reaction Ru(tmm)(CO)3* + O* → Ru(CH2C(CH)CH2)(CO)3* + OH* on Ru(0001) precovered with 10.1 O per nm², 1.59 nm² cell, tmm: trimethylenemethane / harmonic transition-state theory on rev-vdW-DF2 (remark: this method missed its lab check on clean surfaces' barriers; may be too fast, as any rise to the separated fragments isn't counted) / log10 of the forward rate constant in s⁻¹ (200 °C, per site at unit coverages) -3.0 / log10 of the forward rate constant in s⁻¹ (300 °C, per site at unit coverages) -0.3 / log10 of the forward rate constant in s⁻¹ (400 °C, per site at unit coverages) 1.6